monoclinic Cd₂MgO₅Zn₂ [Cm, no. 8] by r2SCAN (remark: doubtful: it includes the strain energy of another functional's geometry) → excess enthalpy over a mechanical mixture of Cm MgZn₄O₅ and Cm MgCd₄O₅ 9.834 meV per atom
rhombohedral SSeW [R3m, no. 160], two-dimensional crystal, 5-layer-thick film by PBE+D3(BJ) → energy of cleavage 0.68 J/m^2